hafnium titanium molybdenum silicide (HfTiMo<sub>2</sub>Si<sub>4</sub>) in Pmm2, no. 25, at 3 GPa
functional: r2SCAN
atomic volume: 15.1 Å^3/atom

Ti<sub>5</sub>Ir intermetallic in C2/m, no. 12
functional: PET-MAD-S 1.6 (machine-learned potential)
compression modulus: 127 GPa

Hf2IrPtCu2Al2 in P4mm
functional: PET-MAD-S 1.6 (machine-learned potential)
atomic volume: 15.4 Å^3/atom

indium bismuth sulfide (InBiS<sub>2</sub>) in R-3m, no. 166, +0.8% biaxial strain in the (0001) plane
functional: WC
atomic volume: 26.2 Å^3/atom